Relaxed structures from a DFT study of interstitial C near the interface of SiO2 on 4H-SiC(11-20)

They can include metastable forms and reference structures, such as a clean host or a free molecule. Learned potentials proposed many of the starting structures, and made any amorphous part.

A periodic cell (C81H4O57Si106), relaxed in r2SCAN:
248
Lattice="10.6618 0 0 0 10.0772 0 0.455 0.5969 26.1351" pbc="T T T"
C 8.014 2.136 0.244
C 2.841 2.03 0.576
Si 2.837 0.117 0.655
Si 1.025 2.561 0.731
Si 6.292 2.735 0.721
Si 4.578 5.171 0.731
C 4.6 7.072 0.693
C 10.09 7.118 0.688
C 0.951 4.455 0.769
C 6.333 4.587 0.805
Si 9.939 5.261 0.765
Si 6.411 7.591 0.757
C 1.101 9.454 0.768
Si 1.203 7.607 0.876
C 6.713 9.421 1.174
C 7.842 9.917 1.948
Si 8.977 2.61 2.057
C 0.093 1.969 2.218
Si 3.706 2.624 2.191
C 3.692 4.51 2.244
C 9.031 4.52 2.249
Si 9.111 7.558 2.232
C 3.696 9.578 2.235
Si 0.126 0.094 2.253
Si 5.473 0.133 2.336
C 5.487 2.014 2.265
Si 1.916 5.103 2.289
Si 7.256 5.141 2.328
C 7.305 6.998 2.294
Si 3.734 7.676 2.278
C 9.091 9.39 2.279
C 1.995 6.977 2.374
C 2.788 2.006 3.742
C 8.142 2.073 3.736
Si 2.799 0.114 3.781
Si 8.034 0.216 3.795
Si 0.996 2.611 3.78
Si 6.35 2.643 3.808
C 1.021 4.489 3.815
C 6.346 4.519 3.835
Si 9.913 5.111 3.813
Si 4.576 5.152 3.797
C 4.613 7.048 3.803
C 9.941 7.004 3.81
Si 1.046 7.65 3.835
Si 6.382 7.679 3.83
C 1.028 9.545 3.786
C 6.286 9.557 3.91
C 0.124 2.007 5.327
C 5.449 2.014 5.344
Si 3.673 2.637 5.308
Si 9.018 2.655 5.31
C 3.683 4.526 5.33
Si 1.908 5.147 5.347
Si 3.694 7.677 5.337
Si 9.021 7.68 5.324
C 3.659 9.566 5.342
C 8.992 9.575 5.309
Si 0.113 10.191 5.322
C 9.019 4.53 5.351
Si 7.243 5.158 5.359
C 1.921 7.043 5.365
C 7.256 7.048 5.355
Si 5.429 10.195 5.397
C 2.784 2.019 6.852
C 8.117 2.021 6.85
Si 1.009 2.641 6.872
Si 6.339 2.645 6.878
C 1.016 4.529 6.883
C 6.348 4.532 6.888
Si 4.573 5.162 6.871
Si 9.906 5.17 6.876
C 4.581 7.057 6.868
C 9.909 7.065 6.87
Si 1.021 7.683 6.885
Si 6.356 7.685 6.882
C 0.999 9.572 6.872
C 6.339 9.572 6.909
Si 2.772 10.202 6.87
Si 8.115 10.202 6.866
C 5.449 2.026 8.42
C 10.778 2.026 8.419
Si 3.671 2.647 8.395
Si 9.003 2.651 8.399
C 3.683 4.536 8.407
C 9.015 4.54 8.408
Si 1.908 5.168 8.418
Si 7.24 5.17 8.418
C 1.911 7.064 8.417
C 7.246 7.063 8.413
Si 3.687 7.688 8.399
Si 9.018 7.692 8.407
C 3.67 9.576 8.408
C 9.003 9.58 8.407
Si 5.449 10.208 8.428
Si 10.776 10.209 8.412
C 2.776 2.025 9.925
C 8.11 2.033 9.941
Si 4.576 5.171 9.944
Si 9.909 5.176 9.939
C 4.583 7.065 9.923
C 9.915 7.071 9.941
Si 1.024 7.697 9.95
Si 6.358 7.695 9.942
Si 2.778 10.21 9.943
Si 8.112 10.214 9.943
Si 1.003 2.656 9.966
Si 6.334 2.655 9.961
C 1.021 4.543 9.959
C 6.352 4.543 9.956
C 1.001 9.589 9.955
C 6.335 9.584 9.96
Si 3.695 7.686 11.45
C 5.433 2.04 11.506
C 10.762 2.053 11.532
Si 3.657 2.653 11.456
Si 8.992 2.664 11.478
C 3.687 4.535 11.478
C 9.026 4.552 11.473
Si 1.921 5.182 11.495
Si 7.249 5.18 11.485
C 1.921 7.076 11.479
C 7.273 7.077 11.468
Si 9.043 7.708 11.479
C 3.667 9.576 11.48
C 8.997 9.594 11.478
Si 5.432 10.225 11.487
Si 10.772 10.23 11.497
C 2.724 2.012 12.938
C 4.642 7.013 12.92
C 8.071 2.025 13.008
C 6.369 4.55 13.04
Si 4.588 5.137 13.019
Si 9.942 5.209 12.986
C 9.946 7.092 13.022
Si 1.065 7.721 13.029
Si 6.376 7.718 12.976
C 0.988 9.598 13.034
C 6.296 9.609 13.016
Si 2.754 10.211 13.011
Si 8.074 10.205 13.01
Si 1.006 2.702 13.085
Si 6.319 2.668 13.061
C 1.071 4.599 13.068
Si 3.852 7.662 14.416
Si 3.553 2.578 14.462
Si 8.959 2.715 14.451
C 9.029 4.594 14.493
Si 7.28 5.284 14.514
C 7.255 7.145 14.522
C 2.068 7.187 14.546
Si 9.014 7.684 14.547
C 3.714 9.505 14.497
C 8.978 9.539 14.491
Si 10.687 10.197 14.538
C 5.341 2.028 14.592
C 10.701 2.016 14.612
C 3.712 4.482 14.6
Si 1.982 5.308 14.617
Si 5.437 10.211 14.602
H 8.486 9.914 15.396
H 2.848 2.072 15.655
O 0.951 5.033 15.845
O 4.754 7.251 15.754
O 3.05 9.465 15.821
O 5.444 2.688 15.907
O 6.43 4.992 15.878
Si 10.006 5.298 15.931
O 9.696 6.909 15.872
O 0.551 9.443 15.889
O 6.189 9.461 15.858
O 8.408 2.333 15.964
O 0.298 2.411 16.027
Si 4.973 4.287 15.997
Si 6.288 7.815 15.988
Si 1.779 8.388 15.969
Si 9.63 2.798 16.954
O 9.574 4.418 17.234
O 4.331 4.675 17.414
O 6.938 7.517 17.447
O 1.688 7.575 17.35
O 9.565 2.065 18.354
Si 1.78 7.86 18.933
Si 7.187 8.218 18.899
O 8.647 8.944 18.925
Si 4.576 4.346 18.967
O 5.888 9.169 19.139
O 4.085 2.846 19.233
O 3.366 8.095 19.181
O 6.157 4.437 19.293
O 0.697 9.035 19.251
O 3.686 10.485 19.648
Si 9.268 2.156 19.935
O 3.737 5.344 19.896
O 1.428 6.585 19.87
Si 4.436 9.098 19.851
Si 9.901 9.271 19.928
O 7.213 7.198 20.137
Si 3.299 1.838 20.187
O 1.715 2.127 20.155
O 7.727 2.529 20.239
O 9.694 0.702 20.465
Si 6.879 3.85 20.623
O 10.152 3.269 20.693
Si 2.477 5.77 20.808
Si 0.98 3.058 21.26
O 7.795 4.992 21.291
O 9.896 8.374 21.271
O 1.712 4.489 21.408
O 4.615 8.709 21.411
Si 7.214 6.47 21.575
O 5.705 3.569 21.692
O 3.679 1.957 21.753
O 3.061 6.658 22.036
O 5.703 6.434 22.154
O 6.069 1.159 22.442
Si 4.449 7.426 22.385
Si 5.014 2.384 22.523
O 0.999 2.338 22.724
O 8.128 7.188 22.694
Si 9.127 8.454 22.683
O 8.255 9.815 22.752
Si 7.408 0.98 23.307
O 8.309 2.337 23.43
O 4.476 7.931 23.918
O 10.187 8.326 23.903
O 4.634 2.839 24.018
O 10.18 3.98 23.997
Si 0.92 3.178 24.105
O 2.332 3.977 24.294
O 7.589 4.725 24.299
Si 8.705 3.506 24.521
O 6.87 0.786 24.815
Si 3.718 3.61 25.111
Si 4.034 8.344 25.403
Si 10.311 8.944 25.394
O 4.346 5.064 25.536
Si 7.755 5.826 25.506
O 7.498 7.452 25.516
O 0.98 9.913 25.546
O 3.985 9.985 25.529
O 9.155 10.044 25.502
O 0.771 2.451 25.553
O 9.349 5.587 25.697
O 2.546 7.725 25.704
H 5.871 2.919 25.764
Si 7.982 0.951 25.992
H 1.939 5.453 26.037

A periodic cell (C81H4O57Si106, charge +1, net moment 1 μB), relaxed in r2SCAN:
248
Lattice="10.6618 0 0 0 10.0772 0 0.455 0.5969 26.1351" pbc="T T T"
C 8.011 2.126 0.275
Si 2.858 0.127 0.643
C 2.843 2.038 0.57
Si 1.025 2.578 0.718
Si 6.288 2.742 0.715
Si 4.564 5.161 0.723
C 4.56 7.058 0.682
C 10.061 7.193 0.714
Si 6.349 7.545 0.726
C 0.94 4.482 0.762
C 6.329 4.592 0.796
Si 9.927 5.296 0.768
C 1.119 9.464 0.755
Si 1.197 7.622 0.882
C 6.734 9.387 1.116
C 8.034 9.273 1.589
Si 8.994 2.62 2.058
Si 0.172 0.102 2.229
C 0.104 1.976 2.215
Si 3.702 2.626 2.186
C 3.688 4.51 2.242
C 9.025 4.527 2.245
Si 9.058 7.585 2.24
C 3.729 9.577 2.226
Si 5.499 0.137 2.344
C 5.49 2.013 2.257
Si 1.912 5.11 2.287
Si 7.243 5.126 2.329
C 7.26 6.98 2.287
Si 3.729 7.671 2.279
C 1.988 6.985 2.375
C 9.036 9.598 2.431
C 2.793 2.009 3.738
C 8.127 2.042 3.714
Si 2.817 0.119 3.78
Si 1.002 2.618 3.784
Si 6.344 2.64 3.81
C 1.016 4.499 3.811
C 6.343 4.512 3.835
Si 4.573 5.15 3.8
Si 9.906 5.12 3.811
C 9.919 7.031 3.806
C 4.61 7.05 3.803
Si 1.042 7.657 3.837
Si 6.379 7.666 3.834
C 1.034 9.553 3.778
Si 8.099 0.184 3.936
C 6.359 9.569 3.878
C 0.129 2.007 5.325
C 5.456 2.01 5.34
Si 3.677 2.637 5.313
Si 9.021 2.648 5.307
C 3.683 4.526 5.33
C 9.017 4.526 5.343
Si 3.694 7.674 5.342
C 3.68 9.564 5.331
Si 0.144 10.196 5.343
Si 1.907 5.148 5.352
Si 7.24 5.152 5.364
C 1.917 7.046 5.362
C 7.256 7.047 5.356
Si 9.023 7.67 5.354
C 9.029 9.566 5.378
Si 5.451 10.196 5.388
C 8.123 2.019 6.849
C 2.791 2.017 6.851
Si 1.016 2.64 6.881
Si 6.344 2.643 6.885
C 1.02 4.527 6.883
C 6.35 4.529 6.888
Si 4.574 5.16 6.878
Si 9.91 5.161 6.885
C 4.582 7.055 6.868
C 9.915 7.056 6.879
Si 1.028 7.679 6.895
Si 6.356 7.68 6.892
C 1.02 9.568 6.878
C 6.35 9.568 6.903
Si 2.793 10.2 6.877
Si 8.126 10.202 6.911
C 5.455 2.022 8.42
C 10.785 2.023 8.42
Si 3.677 2.645 8.402
Si 9.011 2.649 8.408
C 3.687 4.533 8.408
C 9.019 4.536 8.41
Si 1.912 5.165 8.427
Si 7.243 5.166 8.426
C 1.917 7.061 8.42
C 7.249 7.06 8.415
Si 3.691 7.684 8.408
Si 9.023 7.685 8.423
C 3.681 9.572 8.409
C 9.015 9.574 8.427
Si 5.456 10.205 8.434
Si 10.789 10.207 8.425
C 2.783 2.022 9.926
C 8.116 2.029 9.943
Si 9.914 5.172 9.949
C 4.588 7.061 9.925
C 9.921 7.066 9.947
Si 1.01 2.653 9.976
Si 6.34 2.652 9.969
C 1.026 4.539 9.961
C 6.356 4.539 9.958
Si 4.581 5.168 9.951
Si 1.029 7.693 9.96
Si 6.363 7.691 9.952
C 1.01 9.584 9.96
C 6.343 9.581 9.961
Si 2.787 10.206 9.951
Si 8.119 10.211 9.962
C 5.439 2.036 11.508
C 10.768 2.049 11.534
Si 3.663 2.649 11.463
Si 8.999 2.66 11.486
C 3.692 4.531 11.481
C 9.03 4.548 11.477
Si 1.926 5.178 11.503
Si 7.254 5.176 11.493
C 1.926 7.072 11.483
C 7.278 7.073 11.471
Si 3.7 7.682 11.457
Si 9.048 7.704 11.49
C 3.674 9.572 11.483
C 9.004 9.59 11.489
Si 5.438 10.221 11.494
Si 10.778 10.227 11.507
C 2.729 2.008 12.94
C 4.647 7.009 12.923
C 8.077 2.021 13.011
C 6.374 4.546 13.043
Si 4.593 5.133 13.026
Si 9.947 5.206 12.994
C 9.951 7.088 13.029
Si 1.069 7.717 13.037
Si 6.381 7.714 12.983
C 0.994 9.594 13.039
C 6.302 9.605 13.02
Si 2.76 10.207 13.018
Si 8.079 10.202 13.021
Si 1.012 2.699 13.093
Si 6.325 2.664 13.068
C 1.076 4.595 13.071
Si 3.855 7.658 14.421
Si 3.559 2.574 14.467
Si 8.964 2.711 14.456
C 9.033 4.59 14.498
Si 7.285 5.28 14.521
C 7.259 7.14 14.527
C 2.073 7.183 14.55
C 3.719 9.5 14.502
C 8.983 9.535 14.5
Si 10.691 10.194 14.546
C 5.347 2.023 14.596
C 10.707 2.012 14.617
C 3.716 4.478 14.601
Si 1.987 5.304 14.624
Si 9.018 7.681 14.557
Si 5.442 10.206 14.609
H 8.492 9.91 15.406
H 2.85 2.066 15.657
O 4.757 7.244 15.757
O 3.055 9.46 15.825
O 5.447 2.684 15.91
O 0.955 5.027 15.85
O 6.433 4.987 15.883
Si 10.011 5.293 15.94
O 9.701 6.904 15.879
O 0.556 9.438 15.895
O 6.194 9.455 15.862
O 8.411 2.327 15.966
O 0.302 2.406 16.031
Si 4.976 4.282 15.999
Si 6.29 7.809 15.993
Si 1.784 8.384 15.974
Si 9.633 2.792 16.957
O 9.577 4.41 17.24
O 4.326 4.669 17.413
O 1.692 7.569 17.353
O 6.935 7.51 17.454
O 9.563 2.055 18.357
Si 1.78 7.853 18.934
Si 7.183 8.219 18.9
O 8.645 8.942 18.924
Si 4.57 4.332 18.963
O 5.884 9.171 19.141
O 4.1 2.823 19.224
O 3.368 8.077 19.189
O 6.15 4.438 19.295
O 0.699 9.032 19.253
O 3.664 10.469 19.666
Si 9.26 2.145 19.934
O 3.719 5.31 19.903
O 1.42 6.579 19.872
Si 4.433 9.09 19.851
Si 9.901 9.268 19.921
O 1.71 2.141 20.144
O 7.21 7.207 20.149
Si 3.291 1.834 20.177
O 7.718 2.518 20.243
O 9.688 0.695 20.473
Si 6.877 3.846 20.616
O 10.137 3.261 20.7
Si 2.464 5.76 20.807
Si 0.969 3.058 21.253
O 7.795 4.984 21.289
O 9.893 8.366 21.265
O 1.688 4.492 21.426
O 4.621 8.698 21.413
Si 7.215 6.461 21.574
O 3.663 1.97 21.748
O 5.71 3.57 21.699
O 3.06 6.644 22.035
O 5.708 6.425 22.168
O 6.051 1.153 22.427
Si 4.446 7.411 22.375
Si 5.003 2.386 22.508
O 0.987 2.333 22.722
O 8.137 7.163 22.704
Si 9.122 8.437 22.67
O 8.231 9.789 22.753
Si 7.391 0.965 23.278
O 8.309 2.313 23.433
O 4.46 7.915 23.914
O 10.184 8.325 23.899
O 4.633 2.828 24.016
O 10.176 3.981 24.011
Si 0.917 3.174 24.096
O 2.325 3.977 24.294
O 7.591 4.703 24.31
Si 8.706 3.49 24.505
O 6.85 0.794 24.8
Si 3.715 3.608 25.094
Si 4.004 8.335 25.384
Si 10.326 8.985 25.361
O 9.216 10.153 25.401
O 4.343 5.06 25.526
Si 7.754 5.826 25.492
O 7.469 7.453 25.495
O 1.013 9.926 25.532
O 3.986 9.978 25.521
O 0.767 2.456 25.553
O 9.352 5.641 25.688
O 2.514 7.726 25.7
H 5.882 2.911 25.754
Si 7.995 0.979 25.925
H 1.93 5.472 26.028

A periodic cell (C81H4O57Si106, charge +1, net moment 1 μB), relaxed in r2SCAN:
248
Lattice="10.6618 0 0 0 10.0772 0 0.455 0.5969 26.1351" pbc="T T T"
C 6.36 9.513 0.374
C 8.114 2.113 0.49
Si 2.736 0.143 0.569
C 2.817 2.054 0.556
C 4.524 7.051 0.632
Si 6.312 7.597 0.574
Si 8.084 0.214 0.655
Si 1.016 2.627 0.73
Si 6.338 2.707 0.721
C 0.92 4.522 0.743
Si 4.555 5.158 0.686
Si 9.908 5.352 0.745
C 10.021 7.22 0.714
C 1.039 9.499 0.715
C 6.322 4.568 0.767
Si 1.145 7.655 0.859
Si 5.327 0.153 1.778
Si 9.045 2.746 2.096
C 7.262 7.047 2.137
C 3.608 9.593 2.139
Si 0.111 0.167 2.196
C 0.128 2.049 2.237
C 5.465 1.992 2.21
Si 3.688 2.643 2.158
C 3.663 4.519 2.207
C 9.033 4.621 2.237
Si 3.677 7.679 2.215
Si 9.022 7.764 2.213
C 8.96 9.668 2.22
Si 1.889 5.146 2.261
Si 7.245 5.166 2.254
C 1.946 7.017 2.345
C 6.095 9.248 3.126
Si 2.813 0.168 3.734
C 2.801 2.054 3.731
C 8.187 2.169 3.707
Si 6.29 7.483 3.673
Si 8.309 0.332 3.807
Si 6.353 2.637 3.768
Si 1.013 2.676 3.782
C 6.331 4.548 3.785
C 1.006 4.558 3.803
Si 4.53 5.133 3.767
Si 9.9 5.217 3.789
C 4.521 7.014 3.757
C 9.895 7.121 3.764
Si 1.022 7.716 3.809
C 1.027 9.609 3.751
C 6.557 9.939 4.149
Si 0.171 0.174 5.328
C 0.139 2.066 5.326
C 5.453 2.091 5.348
Si 3.663 2.684 5.305
Si 9.036 2.733 5.309
C 3.667 4.559 5.322
C 9.014 4.608 5.329
Si 1.895 5.202 5.335
Si 7.228 5.199 5.328
C 1.903 7.101 5.341
C 7.214 7.126 5.269
Si 3.684 7.706 5.313
Si 9.01 7.742 5.3
C 3.704 9.605 5.297
C 9.054 9.639 5.334
Si 5.424 0.23 5.538
C 2.794 2.058 6.846
C 8.13 2.083 6.839
C 4.572 7.101 6.844
C 9.894 7.121 6.848
Si 2.796 0.165 6.866
Si 8.142 0.19 6.883
Si 1.018 2.693 6.877
Si 6.355 2.711 6.887
C 1.014 4.582 6.873
C 6.349 4.593 6.869
Si 4.567 5.205 6.861
Si 9.902 5.226 6.871
Si 1.018 7.728 6.874
Si 6.343 7.73 6.858
C 1.031 9.616 6.867
C 6.363 9.618 6.958
C 5.461 2.072 8.417
C 10.789 2.072 8.415
Si 3.679 2.69 8.397
Si 9.016 2.701 8.404
C 3.685 4.578 8.396
C 9.018 4.588 8.398
Si 1.909 5.212 8.415
Si 7.245 5.219 8.413
C 1.91 7.108 8.403
C 7.245 7.11 8.384
Si 3.687 7.727 8.393
Si 9.02 7.739 8.401
C 3.687 9.617 8.402
C 9.021 9.628 8.405
Si 10.796 10.256 8.416
Si 5.461 10.254 8.469
C 2.787 2.064 9.92
C 8.12 2.074 9.938
C 6.358 4.585 9.946
Si 4.58 5.209 9.942
Si 9.914 5.217 9.94
C 4.587 7.103 9.91
C 9.917 7.112 9.93
Si 1.028 7.735 9.948
Si 6.363 7.732 9.937
Si 2.788 10.248 9.947
Si 1.013 2.696 9.971
Si 6.345 2.698 9.967
C 1.026 4.583 9.953
C 1.013 9.627 9.951
C 6.35 9.622 9.976
Si 8.126 10.256 9.953
Si 3.701 7.719 11.448
C 5.444 2.074 11.504
C 10.773 2.087 11.528
Si 3.667 2.687 11.459
Si 9.004 2.699 11.483
C 3.694 4.568 11.473
C 9.033 4.586 11.469
Si 1.927 5.216 11.495
Si 7.256 5.214 11.485
C 1.926 7.11 11.471
C 7.278 7.11 11.457
Si 9.048 7.742 11.479
C 3.677 9.609 11.478
C 9.008 9.628 11.479
Si 5.442 10.259 11.503
Si 10.782 10.265 11.502
C 2.734 2.041 12.934
C 4.648 7.042 12.913
C 8.084 2.054 13.01
C 6.377 4.577 13.035
Si 4.596 5.165 13.023
Si 9.948 5.238 12.991
C 9.951 7.12 13.019
Si 1.07 7.749 13.029
Si 6.382 7.745 12.976
C 0.997 9.626 13.032
C 6.305 9.636 13.024
Si 2.763 10.239 13.017
Si 8.083 10.234 13.017
Si 1.017 2.731 13.088
Si 6.33 2.696 13.065
C 1.079 4.628 13.064
Si 3.855 7.685 14.415
Si 3.565 2.599 14.463
Si 8.972 2.738 14.461
C 9.035 4.616 14.495
Si 7.286 5.306 14.517
C 2.073 7.21 14.541
C 7.261 7.165 14.517
C 3.72 9.527 14.504
C 8.987 9.563 14.494
Si 10.696 10.222 14.542
C 5.354 2.045 14.592
C 10.716 2.04 14.611
C 3.721 4.504 14.602
Si 1.99 5.331 14.618
Si 9.019 7.707 14.552
Si 5.447 10.227 14.616
H 8.495 9.937 15.4
H 2.859 2.087 15.652
O 4.755 7.259 15.747
O 0.958 5.053 15.843
O 3.057 9.477 15.828
O 5.457 2.702 15.904
O 6.431 5.01 15.877
Si 10.013 5.314 15.939
O 9.701 6.925 15.872
O 0.56 9.463 15.89
O 6.195 9.466 15.868
O 8.432 2.345 15.974
O 0.322 2.43 16.022
Si 4.98 4.297 16.006
Si 6.289 7.817 15.99
Si 1.783 8.403 15.975
Si 9.66 2.803 16.965
O 9.592 4.424 17.241
O 1.673 7.573 17.342
O 4.335 4.634 17.434
O 6.934 7.473 17.44
O 9.626 2.048 18.357
Si 1.76 7.772 18.939
Si 7.172 8.131 18.914
Si 4.554 4.249 18.979
O 8.631 8.855 18.951
O 5.872 9.08 19.144
O 4.046 2.754 19.233
O 3.348 7.983 19.197
O 6.128 4.313 19.328
O 0.673 8.923 19.316
O 3.656 10.385 19.621
O 1.407 6.463 19.833
Si 4.416 9.005 19.84
Si 9.283 2.075 19.931
O 3.73 5.241 19.926
Si 9.872 9.182 19.964
O 7.191 7.096 20.148
Si 3.293 1.731 20.2
O 1.709 2.028 20.197
O 7.732 2.41 20.202
O 9.692 0.623 20.468
Si 6.868 3.698 20.631
O 10.139 3.174 20.744
Si 2.451 5.678 20.801
Si 0.975 2.968 21.286
O 7.756 4.859 21.3
O 9.802 8.321 21.326
O 1.696 4.403 21.429
O 4.609 8.626 21.402
Si 7.184 6.339 21.572
O 5.761 3.329 21.735
O 3.704 1.797 21.763
O 3.023 6.589 22.02
O 5.673 6.339 22.169
Si 4.417 7.343 22.363
Si 5.003 2.218 22.6
O 8.132 6.986 22.715
Si 9.043 8.316 22.739
O 5.971 0.952 22.791
O 1.009 2.259 22.76
O 8.089 9.594 22.971
Si 7.243 0.65 23.732
O 8.122 2.008 23.877
O 4.405 7.87 23.892
O 10.144 8.248 23.933
O 4.556 2.815 24.03
O 10.065 3.779 24.028
Si 0.87 3.103 24.125
O 2.242 3.981 24.308
O 7.591 4.529 24.391
Si 8.664 3.29 24.695
Si 3.651 3.62 25.081
O 6.498 10.336 25.134
Si 3.938 8.329 25.346
Si 7.753 5.769 25.448
O 7.408 7.383 25.393
Si 10.291 8.955 25.363
O 4.322 5.052 25.499
O 0.954 9.934 25.487
O 3.855 9.972 25.461
O 9.152 10.094 25.504
O 0.761 2.431 25.606
H 6.039 2.803 25.702
O 9.358 5.644 25.652
O 2.45 7.728 25.681
H 1.912 5.511 26.011

A periodic cell (C81H4O57Si106, charge +1, net moment 1 μB), relaxed in r2SCAN:
248
Lattice="10.6618 0 0 0 10.0772 0 0.455 0.5969 26.1351" pbc="T T T"
C 6.414 9.558 0.371
C 8.139 2.153 0.48
Si 2.806 0.161 0.575
Si 8.143 0.249 0.611
C 2.84 2.078 0.552
C 4.554 7.081 0.633
Si 6.337 7.648 0.612
Si 1.038 2.654 0.723
Si 6.368 2.766 0.707
C 0.944 4.55 0.742
Si 4.579 5.192 0.686
Si 9.934 5.383 0.744
C 10.048 7.249 0.707
C 1.11 9.518 0.709
C 6.353 4.625 0.775
Si 1.179 7.678 0.859
Si 5.402 0.24 1.774
Si 9.062 2.783 2.086
C 9.071 9.687 2.139
Si 0.18 0.191 2.17
C 0.149 2.077 2.228
C 5.465 2.082 2.187
Si 3.689 2.683 2.151
C 3.679 4.552 2.205
C 9.042 4.664 2.236
C 7.244 7.146 2.217
Si 3.721 7.705 2.221
Si 9.049 7.795 2.21
C 3.708 9.62 2.157
Si 1.909 5.175 2.263
Si 7.253 5.232 2.277
C 1.978 7.047 2.349
C 6.604 9.976 3.119
Si 2.836 0.18 3.734
Si 8.324 0.352 3.661
C 2.815 2.067 3.723
C 8.199 2.188 3.697
C 1.049 9.624 3.739
Si 1.027 2.691 3.776
Si 6.367 2.661 3.758
C 1.021 4.573 3.799
C 6.346 4.565 3.798
Si 4.545 5.149 3.769
Si 9.915 5.233 3.79
C 4.539 7.029 3.77
C 9.911 7.138 3.764
Si 6.308 7.509 3.815
Si 1.039 7.731 3.809
C 6.127 9.314 4.154
Si 0.145 0.18 5.3
C 5.479 2.037 5.318
C 0.146 2.069 5.315
Si 3.685 2.674 5.296
Si 9.048 2.731 5.301
C 3.682 4.556 5.32
C 9.033 4.601 5.327
Si 1.906 5.202 5.337
C 1.903 7.099 5.345
C 7.254 7.065 5.345
Si 3.675 7.706 5.323
Si 9.014 7.744 5.299
C 3.651 9.605 5.324
C 8.985 9.652 5.256
Si 7.248 5.173 5.351
Si 5.388 0.174 5.54
C 2.797 2.06 6.84
C 8.136 2.081 6.83
C 4.577 7.097 6.848
C 9.898 7.126 6.847
Si 2.764 0.17 6.872
Si 8.126 0.19 6.851
Si 1.021 2.694 6.871
Si 6.356 2.688 6.875
C 1.02 4.582 6.871
C 6.35 4.569 6.876
Si 4.574 5.199 6.863
Si 9.909 5.227 6.87
Si 1.015 7.73 6.875
Si 6.352 7.713 6.887
C 0.996 9.618 6.854
C 6.357 9.607 6.959
C 5.459 2.064 8.411
C 10.789 2.071 8.409
Si 3.68 2.688 8.394
Si 9.016 2.698 8.397
C 3.687 4.576 8.397
C 9.021 4.586 8.395
Si 1.911 5.211 8.415
Si 7.245 5.206 8.418
C 1.909 7.108 8.402
C 7.247 7.099 8.405
Si 3.685 7.725 8.395
Si 9.018 7.737 8.4
C 3.673 9.615 8.399
C 9.008 9.626 8.385
Si 10.781 10.255 8.409
Si 5.453 10.248 8.466
C 2.785 2.062 9.917
C 8.119 2.071 9.931
C 6.357 4.579 9.949
Si 4.58 5.206 9.943
Si 9.914 5.215 9.938
C 4.585 7.1 9.913
C 9.916 7.11 9.928
Si 1.026 7.734 9.947
Si 6.36 7.728 9.946
C 1.005 9.626 9.944
Si 2.782 10.246 9.945
Si 8.118 10.253 9.941
Si 1.012 2.695 9.966
Si 6.343 2.692 9.963
C 1.026 4.582 9.95
C 6.343 9.617 9.974
Si 3.698 7.717 11.45
C 5.442 2.071 11.501
C 10.771 2.085 11.524
Si 3.665 2.684 11.457
Si 9.002 2.696 11.479
C 3.693 4.566 11.474
C 9.032 4.584 11.466
Si 1.926 5.214 11.494
Si 7.255 5.211 11.486
C 1.923 7.108 11.47
C 7.276 7.107 11.463
Si 9.046 7.74 11.477
C 3.672 9.607 11.477
C 9.004 9.626 11.469
Si 5.437 10.256 11.501
Si 10.778 10.263 11.496
C 2.732 2.039 12.933
C 4.646 7.04 12.915
C 8.082 2.053 13.005
C 6.375 4.575 13.036
Si 4.594 5.163 13.023
Si 9.947 5.236 12.988
C 9.949 7.119 13.017
Si 1.068 7.748 13.028
Si 6.38 7.743 12.978
C 0.994 9.625 13.028
C 6.302 9.634 13.022
Si 2.76 10.238 13.015
Si 8.08 10.233 13.01
Si 1.015 2.73 13.084
Si 6.328 2.694 13.063
C 1.077 4.626 13.062
Si 3.854 7.684 14.417
Si 3.563 2.599 14.462
Si 8.97 2.737 14.457
C 9.034 4.615 14.493
Si 7.285 5.305 14.516
C 2.071 7.21 14.54
C 7.259 7.164 14.519
Si 9.018 7.706 14.549
C 3.718 9.527 14.502
C 8.984 9.562 14.488
Si 10.693 10.221 14.537
C 5.352 2.044 14.59
C 10.714 2.039 14.607
C 3.72 4.503 14.603
Si 1.988 5.33 14.617
Si 5.445 10.227 14.614
H 8.49 9.938 15.392
H 2.858 2.085 15.651
O 4.755 7.26 15.749
O 0.957 5.053 15.842
O 3.055 9.478 15.826
O 5.455 2.701 15.903
O 6.433 5.009 15.877
Si 10.012 5.314 15.937
O 9.701 6.926 15.869
O 0.557 9.463 15.885
O 6.194 9.466 15.867
O 8.431 2.345 15.971
O 0.32 2.431 16.017
Si 4.981 4.296 16.007
Si 6.29 7.818 15.993
Si 1.781 8.404 15.973
Si 9.658 2.804 16.961
O 9.589 4.425 17.237
O 1.677 7.577 17.343
O 4.345 4.639 17.437
O 6.941 7.479 17.442
O 9.628 2.053 18.355
Si 1.772 7.789 18.937
Si 7.188 8.143 18.912
O 8.646 8.869 18.941
Si 4.574 4.27 18.985
O 5.888 9.092 19.142
O 4.073 2.774 19.247
O 3.361 8.005 19.189
O 6.148 4.342 19.334
O 0.688 8.943 19.311
O 3.678 10.405 19.618
O 1.423 6.485 19.839
Si 4.431 9.022 19.837
Si 9.295 2.089 19.931
O 3.747 5.265 19.925
Si 9.885 9.198 19.957
Si 3.315 1.748 20.205
O 1.731 2.044 20.197
O 7.747 2.434 20.208
O 7.215 7.114 20.152
O 9.701 0.636 20.468
Si 6.885 3.724 20.637
O 10.158 3.188 20.736
Si 2.469 5.698 20.803
Si 0.993 2.985 21.283
O 7.776 4.882 21.311
O 9.817 8.332 21.317
O 1.712 4.422 21.426
O 4.621 8.642 21.398
Si 7.206 6.364 21.579
O 5.775 3.352 21.736
O 3.724 1.809 21.768
O 3.042 6.605 22.024
O 5.692 6.359 22.168
Si 4.436 7.361 22.363
Si 5.023 2.236 22.601
O 8.144 7.022 22.727
Si 9.069 8.344 22.736
O 5.993 0.972 22.79
O 1.028 2.28 22.759
O 8.126 9.633 22.958
Si 7.271 0.679 23.727
O 8.124 2.055 23.874
O 4.434 7.888 23.892
O 10.182 8.276 23.921
O 4.577 2.835 24.032
O 10.086 3.81 24.014
Si 0.89 3.131 24.12
O 2.265 4.006 24.307
O 7.611 4.582 24.396
Si 8.682 3.337 24.684
Si 3.675 3.647 25.079
O 6.535 10.346 25.129
Si 3.974 8.352 25.346
Si 10.336 8.992 25.349
O 7.469 7.441 25.441
O 9.204 10.146 25.448
O 4.35 5.077 25.501
Si 7.787 5.821 25.459
O 1.008 9.96 25.486
O 3.91 9.996 25.456
O 0.776 2.461 25.602
O 9.392 5.669 25.647
H 6.066 2.868 25.689
O 2.484 7.749 25.682
H 1.933 5.542 26.01
